When Cu replacing Hf (Cu_Hf) in ordered Hf0.5Zr0.5O2 (Pc, no. 7) (spin magnetic moments of 4 and 3 μB in charge states +1 and 0, respectively) is calculated with r2SCAN + one-dimensional multiphonon theory with HSE06 coupling (remark: one charge is never the lowest (negative U); the same atoms are lower as another defect; the spin is unsure; one charge would lose its carrier to a band; the host also self-traps holes; from an extrapolated curve; such values missed their lab check badly, and real capture can be far faster), the σp(T = 300 K) for direct multiphonon capture of a hole at a defect of charge 0 is 2.5e-19 cm².
When Cu replacing Ga (Cu_Ga) in Ga1 N1 (spin magnetic moments of 2 and 1 μB in charge states 0 and -1, respectively) is calculated with HSE06 + one-dimensional multiphonon theory (remark: the carrier changes its orbital on the way; from an extrapolated curve; other routes probably dominate; such values missed their lab check badly, and real capture can be far faster), the σp(T = 300 K) for direct multiphonon capture of a hole at a defect of charge -1 is 1.8e-15 cm², the σp(T = 150 K) for direct multiphonon capture of a hole at a defect of charge -1 is 1.7e-15 cm², the σp(T = 450 K) for direct multiphonon capture of a hole at a defect of charge -1 is 2.6e-15 cm², the direct multiphonon hole capture coefficient at 300 K for the defect in charge state -1 is 1.8e-08 cm³/s and the thermal activation energy of σp near 300 K, hole capture by the defect in charge state -1 is 0.02 eV.
When a B–vacancy defect pair (B_Si–V_Si) in 4H-SiC (P63mc, no. 186) (hh configuration (hexagonal Si site + hexagonal Si site), total magnetic moment 2 μB for q = -1 and 3 μB for q = -2, metastable configuration for q = -1) is calculated with r2SCAN + one-dimensional multiphonon theory with HSE06 coupling (remark: may be a broken-symmetry spin state; the spin is unsure; the pair isn't bound at some charges; other routes probably dominate; such values missed their lab check badly, and real capture can be far faster), the electron capture cross-section σn at 300 K via direct multiphonon emission, defect charge q = -1 before capture is 1.5e-24 cm² and the σp(T = 300 K) for direct multiphonon capture of a hole at a defect of charge -2 is 1.7e-20 cm².
When Pt replacing Ga (Pt_Ga) in β-Ga2O3 (C2/m, no. 12) (Ga site with O coordination number 6 and average bond distance 2.00 Å, supercell moment 0 μB for charge +1, 1 μB for charge 0) is calculated with HSE06 + one-dimensional multiphonon theory (remark: other routes probably dominate; such values missed their lab check badly, and real capture can be far faster), the electron capture cross-section σn at 300 K via direct multiphonon emission, defect charge q = +1 before capture is 4.5e-18 cm², the electron capture cross-section σn at 150 K via direct multiphonon emission, defect charge q = +1 before capture is 3e-18 cm², the electron capture cross-section σn at 450 K via direct multiphonon emission, defect charge q = +1 before capture is 6.9e-18 cm², the electron trapping coefficient at 300 K via direct multiphonon emission, trap charge state +1 prior to capture is 1e-10 cm³/s and the Ea of the electron capture cross section around 300 K, defect initially in charge state +1 is 0.03 eV.
When Mo replacing Zr (Mo_Zr) in m-ZrO2 (spin magnetic moments of 1 and 2 μB in charge states +1 and 0, respectively) is calculated with HISS + one-dimensional multiphonon theory with HSE06 coupling (remark: the host also self-traps holes; from an extrapolated curve; such values missed their lab check badly, and real capture can be far faster), the σp(T = 300 K) for direct multiphonon capture of a hole at a defect of charge 0 is 1.1e-22 cm².
When the O vacancy (V_O) in hexagonal La2O3 (P-3m1, no. 164) (O site type: 4 × La at mean 2.39 Å, spin polarization 1 μB at q = -1 and 2 μB at q = -2, metastable minimum used for q = -1) is calculated with DD-r2SCAN + one-dimensional multiphonon theory with HSE06 coupling (remark: one charge is never the lowest (negative U); the spin is unsure; the carrier changes its orbital on the way; such values missed their lab check badly, and real capture can be far faster), the electron capture cross-section σn at 300 K via direct multiphonon emission, defect charge q = -1 before capture is 2.5e-15 cm².
When a Be–vacancy defect pair (Be_Al–V_Al) in Al1 N1 (spin magnetic moments of 0 and 1 μB in charge states 0 and -1, respectively) is calculated with HSE06 + one-dimensional multiphonon theory (remark: the spin is unsure; may be a broken-symmetry spin state; other routes probably dominate; such values missed their lab check badly, and real capture can be far faster), the σp(T = 300 K) for direct multiphonon capture of a hole at a defect of charge -1 is 1e-15 cm², the σp(T = 150 K) for direct multiphonon capture of a hole at a defect of charge -1 is 1.2e-15 cm², the σp(T = 450 K) for direct multiphonon capture of a hole at a defect of charge -1 is 1.2e-15 cm², the direct multiphonon hole capture coefficient at 300 K for the defect in charge state -1 is 9.4e-09 cm³/s and the thermal activation energy of σp near 300 K, hole capture by the defect in charge state -1 is 0.01 eV.
We ran DD-r2SCAN + one-dimensional multiphonon theory with HSE06 coupling on a C–Zn defect pair (C_Si–Zn_Si) in Si (spin magnetic moments of 2 and 1 μB in charge states 0 and -1, respectively) (remark: the spin is unsure; from an extrapolated curve; other routes probably dominate; such values missed their lab check badly, and real capture can be far faster) and found that its electron capture cross-section σn at 300 K via direct multiphonon emission, defect charge q = 0 before capture is 5.6e-23 cm².
We ran r2SCAN + one-dimensional multiphonon theory with HSE06 coupling on a B–vacancy defect pair (B_Si–V_O) in alpha-quartz SiO2 (P3221, no. 154) (spin magnetic moments of 1 and 0 μB in charge states 0 and -1, respectively) (remark: the pair isn't bound at some charges; one vibration describes it poorly; other routes probably dominate; such values missed their lab check badly, and real capture can be far faster) and found that its σp(T = 300 K) for direct multiphonon capture of a hole at a defect of charge -1 is 3.8e-18 cm².
When S replacing O (S_O) in Ga1 In1 O4 Zn1 (P2/m, no. 10) (cation-ordered structure, O site coordinated by 2 Ga + 2 Zn, average distance 1.99 Å, total magnetic moment 1 μB for q = +3 and 0 μB for q = +2, metastable configuration for q = +3) is calculated with HSE06 + one-dimensional multiphonon theory (remark: one charge is never the lowest (negative U); an unsure charge correction; the repulsion is overstated; such values missed their lab check badly, and real capture can be far faster), the σp(T = 300 K) for direct multiphonon capture of a hole at a defect of charge +2 is 3.2e-24 cm², the σp(T = 450 K) for direct multiphonon capture of a hole at a defect of charge +2 is 1.4e-22 cm², the direct multiphonon hole capture coefficient at 300 K for the defect in charge state +2 is 2.6e-17 cm³/s and the thermal activation energy of σp near 300 K, hole capture by the defect in charge state +2 is 0.27 eV.
We ran r2SCAN + one-dimensional multiphonon theory with HSE06 coupling on F on O's site next to interstitial H in monoclinic HfO2 (P21/c) (on the O site with 3 Hf neighbours at a mean 2.08 Å, net spin 1 μB at charge -1 and 0 μB at charge -2, in a metastable form at charge -2) (remark: one charge is never the lowest (negative U); one charge would lose its carrier to a band; such values missed their lab check badly, and real capture can be far faster) and found that its electron capture cross-section σn at 300 K via direct multiphonon emission, defect charge q = -1 before capture is 4.1e-22 cm².
We ran HSE06 + one-dimensional multiphonon theory on the In vacancy (V_In) in bixbyite In2O3 (In site with O coordination number 6 and average bond distance 2.19 Å, supercell moment 3 μB for charge +2, 2 μB for charge +1) (remark: the same atoms are lower as another defect; the spin is unsure; the host also self-traps holes; the repulsion is overstated; such values missed their lab check badly, and real capture can be far faster) and found that its σp(T = 300 K) for direct multiphonon capture of a hole at a defect of charge +1 is 6.5e-22 cm², its σp(T = 150 K) for direct multiphonon capture of a hole at a defect of charge +1 is 7.9e-24 cm², its σp(T = 450 K) for direct multiphonon capture of a hole at a defect of charge +1 is 5.2e-21 cm², its direct multiphonon hole capture coefficient at 300 K for the defect in charge state +1 is 3.4e-15 cm³/s and its thermal activation energy of σp near 300 K, hole capture by the defect in charge state +1 is 0.14 eV.